Computed values

| crystal | case | functional | remark | q(E_F = E_VBM), GaN [e] | charge state with the lowest formation energy for E_F at the CBM of GaN [e] |
|---|---|---|---|---|---|
| interstitial O near the interface of Al2O3 on GaN(0001) | 3.8 Å into the amorphous Al2O3 from interface 1, the Ga face, (0001), of GaN against Al2O3, bonded to 2 Al + 1 Ga at charge 0, bonded to 2 Al + 1 Ga at charge -2 | DFT-r2SCAN | one site in one model; shallow levels aren't counted; includes a wider rearrangement of the stack; the defect moves or rebonds away from this site | 0.00 | -2 |